First-principles data

The reaction O-Ti(C5H5)(NMe2)2* + H2O → O-Ti(C5H5)(NMe2)(OH)* + HNMe2 (co-reactant's ligand exchange; following O-H* + TiCp(NMe2)3 → O-Ti(C5H5)(NMe2)2* + HNMe2; the grafted Ti is bonded to one O of the surface) on (101) surface of α-cristobalite SiO2 with 4.9 Q³ silanols per nm² (simulation box cross-sectional area: 1.63 nm2) was studied in HSE06-D3(BJ)//r2SCAN+rVV10 with a ωB97M-V cluster correction (remark: not checked against measurements), where its ΔE_ads of the pre-reaction complex (negative when bound) equals -0.76 eV, its final-state energy with the by-product desorbed, referenced to the isolated reactants equals -0.55 eV, its E(adsorbed products before desorption) − E(separated reactants) equals -0.45 eV and its desorption energy of the gas-phase product equals -0.10 eV.